{"compound": "C7H5NO5", "space_group": "P-1", "system": "(001)-plane biaxial strain: +0.75%", "method": "rVV10", "remark": "doubtful", "hole mass (harmonic mean over directions) [m_e]": 3.304}
{"compound": "Al1 Ga6 P6 Sb1", "space_group": "R3m", "method": "DFT (r2SCAN)", "remark": "doubtful: the gap is so narrow that the bands may be inverted", "hole mass (harmonic mean over directions) [m_e]": 0.221}
{"compound": "Mg1 Pb2 S4 Zn1", "space_group": "Pmm2", "method": "TASK", "hole mass (harmonic mean over directions) [m_e]": 0.453}
{"compound": "coesite (silica)", "system": "under uniaxial strain of -2.4% in the [001] direction, other dimensions fixed", "method": "DFT (PBEsol)", "hole mass (harmonic mean over directions) [m_e]": 3.364, "energy relative to the unstrained cell [meV/atom]": 3.468, "uniaxial stress, positive in tension [GPa]": -3.494}